Calculated properties

methylated a-SiO2 (SiOCH model) with 2.8 Si-CH3 and 1.4 OH per nm², reaction O-H* + Mo(NMe2)4 → O-Mo(NMe2)3* + HNMe2 (Mo(NMe2)4 = tetrakis(dimethylamido)molybdenum), 1.45 nm² surface unit cell, gas-phase pressure of 10 Pa; transition-state theory on ωB97M-V//r²SCAN+rVV10 (remark: r2SCAN+rVV10 missed its lab check on sticking probabilities; one patch of a glass that a learned potential made; the slab may have a lower form); Arrhenius activation energy at 250 °C, relative to the adsorbed state 0.07 eV; log10 of the rate constant from the adsorbed state in s⁻¹ at 250 °C 11.4; log10 of the reactive sticking probability at 250 °C 0.0